First-principles data

Q: What does PBE0@PBE give for the (010) facet of ordered GaP0.8As0.2 (Cm, monoclinic) (5.9 Å thick film)?
A: The E_vac − E_VBM is 6.07 eV.

Q: What does PBEsol give for a neutral missing antimony atom (next to 1 Al and 3 In) in ordered In0.5Al0.5Sb (P3m1, trigonal) (supercell size: 36 atoms)?
A: The calculated HOMO-LUMO gap is 0.000 eV.

Task: estimate the PBEsol result for the (010) facet of CaMgC2N4 (C2/m, monoclinic) (8.6 Å thick film).
Answer: mean distance to the closest neighbouring atom 1.487 Å, slab thickness d between the centres of the outermost atoms 7.021 Å and shortest nearest-neighbor distance 1.228 Å

Q: What does PBE give for K6SO5 (P31m) (remark: doubtful)?
A: The directional harmonic mean hole mass ⟨1/mh*⟩⁻¹ is 2.967 m0.